Calculated properties

Crystal & Symmetry & Case & Method & Lattice constant a [Å] & Cell parameter along the c axis [Å] & Density ρ [g/cm³] & Average nearest-neighbor distance [Å] & Shortest La–X distance (X in the first shell) [Å] & Longest La–neighbour distance in the first coordination sphere [Å] \\
\hline
Ga$_2$ScLa & P4/mmm, #123 & -0.5% uniaxial strain along [001] & r2SCAN & 3.556 & 7.088 & 5.989 & 2.993 & 3.273 & 3.556 \\